First-principles data

- wurtzite indium(III) antimonide (10-10) surface (space group #186), InSb-terminated, with InSb beneath, from the bulk band edges: r2SCAN+rVV10 ionization energy 4.66 eV; vs experiment: InSb (F-43m): ionisation energy = 4.77 eV (photothreshold)
- strontium tin selenide SrSn2Se3 (space group #71), (103) surface, SrSn2Se3-terminated, with SrSn2Se3 beneath, from the bulk band edges: hybrid DFT (HSE06) ionization energy 3.87 eV
- Ba2V2Te2O11 (100) surface (space group #11), terminated by 2 O, with 2 Ba beneath, from the bulk band edges: hybrid DFT (HSE06) ionization energy 6.46 eV
- SrMg2N2 (space group P-3m1), (10-11) surface, ending in Mg over N, from the bulk band edges: hybrid DFT (HSE06) ionization energy 3.24 eV